[PBEsol] Mn in place of Ti at the (011) twin boundary in C54-phase TiSi2, solute density 3.53 per nm², axis labels chosen so that a < b < c (remark: the solute's site lies off the boundary plane; the functionals differ on the solute's moment): magnetic moment at the Mn solute site = 0.02 μ_B
[LDA] Mn at the Σ5 (310)[001] symmetric tilt grain boundary in fcc Cu, substituting for Cu, 4.95 solute atoms per nm²: magnetic moment at the Mn solute site = 3.73 μ_B
[PBEsol] substitutional Mn on Cu sites at the θ-CuAl2 (112)[1-10] symmetric tilt boundary, GB solute coverage = 1.21 atoms nm⁻² (remark: may include another fault beside the boundary; a lower structure may exist; the functionals differ on the solute's moment): magnetic moment at the Mn solute site = 0.00 μ_B
[LDA] Mn at the Σ3 (112)[1-10] CTB in BCC Mo, on Mo sites, solute coverage 2.74 atoms/nm² (remark: the functionals differ on the solute's moment): magnetic moment at the Mn solute site = 2.02 μ_B